Calculated properties

Formula, Case, Functional, Remark, RA_doped − RA_clean [fΩ m²], Resistance-area product [fΩ m²], Mean electron reflectivity [%], Landauer conductance divided by cross-sectional area [×10¹⁵ S/m²]
H at the Σ3 (111) symmetric tilt boundary about [1-10] in bcc W, "interstitial solute, N/A = 5.75 nm⁻²", PBEsol + Landauer transport, the same calculation in r2SCAN missed its lab check on pure metals' clean boundaries; may not be converged, 0.020, 1.43, 57.1, 0.3991